Computed values

compound & space group & case & functional & remark & formation energy E$_{f}$ [eV] \\
\hline
zinc oxide & P3m1 & neutral oxygen self-interstitial, O-rich limit, 30-atom supercell & HSE06 hybrid DFT & doubtful: it includes the strain energy of another functional's geometry & 2.1 \\
Ca$_{2}$Au$_{4}$Zn$_{3}$Sn & P$\bar{4}$m2 & neutral vacancy on the zinc sublattice (8-fold site), 30-atom host supercell, chemical potentials taken from the elemental phases & r2SCAN meta-GGA & - & 0.7 \\
TiPt$_{5}$P & P4/mmm & neutral titanium self-interstitial, 28-atom host supercell, chemical potentials taken from the elemental phases & optB88-vdW & doubtful: it includes the strain energy of another functional's geometry & 2.4 \\
PdGeTe & P2$_{1}$3 & neutral antisite germanium on the tellurium sublattice, 24-atom host supercell, chemical potentials taken from the elemental phases & rev-vdW-DF2 & doubtful: it includes the strain energy of another functional's geometry & 0.6 \\
Sr$_{2}$MgCu$_{3}$As$_{4}$ & P$\bar{4}$m2 & neutral vacancy on the copper sublattice (5-fold site), 40-atom host supercell, chemical potentials taken from the elemental phases & r2SCAN+SOC & doubtful: it includes the strain energy of another functional's geometry & 0.4 \\
K$_{2}$VFCl$_{4}$ & P4/mmm & neutral vacancy on the vanadium sublattice, 32-atom host supercell, chemical potentials taken from the elemental phases & r2SCAN meta-GGA & - & 6.7 \\
Pd$_{11}$In$_{5}$ & P2/m & neutral vacancy on the palladium sublattice (site 6 of 7), In-rich limit, 32-atom supercell & r2SCAN meta-GGA & - & 0.5 \\
HfNi$_{3}$Ge$_{2}$ & P6$_{3}$/mmc & neutral antisite germanium on the nickel sublattice (11-fold site), 36-atom host supercell, chemical potentials taken from the elemental phases & r2SCAN+rVV10 & - & 1.8 \\
Hf$_{6}$CN & P$\bar{3}$1c & neutral interstitial hydrogen atom, 32-atom host supercell, chemical potentials taken from the elemental phases & optB88-vdW & doubtful: it includes the strain energy of another functional's geometry & -0.7 \\
HgZn2Te3 & Pm & neutral Zn vacancy (site 3 of 4), 24-atom cell, from the pure elements & GGA-PBEsol & - & 1.8 \\
Ta$_{3}$NbC & P$\bar{1}$ & neutral vacancy on the tantalum sublattice (site 1 of 3), 30-atom host supercell, chemical potentials taken from the elemental phases & r2SCAN+SOC & doubtful: it includes the strain energy of another functional's geometry & 3.5 \\
AgGeTaO$_{5}$ & C2/c & neutral vacancy on the germanium sublattice, 32-atom host supercell, chemical potentials taken from the elemental phases & HSE06 hybrid DFT & doubtful: it includes the strain energy of another functional's geometry & 10.1 \\